At the AM05 level, Sr2ZrNbO6 in P4/mmm (on the lattice of Sr2ZrMnO6) shows a calculated energy band gap of 0.00 eV.
According to GW (G0W0 from PBE), SeBr in Aea2 has a calculated energy band gap of 1.60 eV.
According to WC, Mo₇CrN₈ in P3m1 has a calculated energy band gap of 0.00 eV.
According to LDA, AgCuO₄ in Imma (-1% axial strain in the [010] direction) has a calculated energy band gap of 0.00 eV.
According to LDA, TiNiAl in Amm2 (+1% axial strain in the [010] direction) has a calculated energy band gap of 0.00 eV.
According to PBEsol, high quartz (SiO₂) has a calculated energy band gap of 5.54 eV. When SiO2 (quartz, P3121) is measured, the band gap is 9.0 eV (approximate).
At the PBE level, AuPb₂Sn₂ in Aea2 shows a calculated energy band gap of 0.00 eV.
According to r²SCAN, NiTa₂ in Fm-3m has a calculated energy band gap of 0.00 eV. In the lab, NiTa2 (C16, I4/mcm) shows a band gap of 0 eV (a metal, no gap).
At the WC level, Pb₃Ti₂SnO₉ in Cm shows a calculated energy band gap of 2.12 eV.
At the HSE06@PBE level, ZrPtS4 in P2/m (+1.5% biaxial strain in the (100) plane, other dimensions held) shows a calculated energy band gap of 1.36 eV.
At the PBE+D3(BJ) level, ordered Cs₀.₂₅K₀.₇₅Cl in R-3m (-1.6% axial strain in the [11-20] direction) shows a calculated energy band gap of 4.89 eV.
At the HSEsol level, ordered AlP₀.₄As₀.₆ in R3m shows a calculated energy band gap of 1.97 eV.
According to PBEsol, ordered In₀.₅Ga₀.₅P in P3m1 has a calculated energy band gap of 0.66 eV. When In0.5Ga0.5P (alloy, F-43m) is measured, the band gap is 1.9 eV (298 K, direct, disordered, lattice-matched to GaAs, spectroscopic ellipsometry).
At the r²SCAN level, CePdGa₆ in P4/mmm (under biaxial strain of -3% in the (100) plane) shows a calculated energy band gap of 0.00 eV.
At the optB86b-vdW level, V₃PdZn₈ in P4/mmm (remark: not the ground state; doubtful) shows a calculated energy band gap of 0.00 eV.
According to PBE0@PBE, ZrGeSi₂O₈ in P3m1 has a calculated energy band gap of 6.70 eV.
At the PBE+D3(BJ) level, 1T-PtSe₂ in P-3m1 (+1% axial strain in the [0001] direction) shows a calculated energy band gap of 0.00 eV. Experimentally, PtSe2 (1T, P-3m1) has a band gap of 0.62 eV (film, bilayer, scanning tunneling spectroscopy).
At the GW (G0W0 from PBE) level, cubic HfO₂ shows a calculated energy band gap of 5.43 eV. Measurements on HfO2 (amorphous) find a band gap of 5.7 eV (electron energy loss spectroscopy).
At the HSE06@PBE level, an ultrathin sheet of Ge₂PtS₃Se₃ (biaxially strained in plane by +1%) shows a calculated energy band gap of 1.20 eV.
According to HSE06@PBE, HgCd2S2Se in Imm2 has a calculated energy band gap of 1.13 eV.
At the PBE+rVV10L level, TaCu in C2/m shows a calculated energy band gap of 0.00 eV.
At the HSEsol level, ordered W₀.₇₅Mo₀.₂₅Te₂ in P-6m2 shows a calculated energy band gap of 1.17 eV.
At the PBE+rVV10L level, RuNi₂Si in Fm-3m (in the unit cell of RuNi₂Ge) shows a calculated energy band gap of 0.00 eV.
At the PBE level, cubic perovskite PbCrO₃ in Pm-3m (in the unit cell of PbTiO₃) shows a calculated energy band gap of 0.00 eV.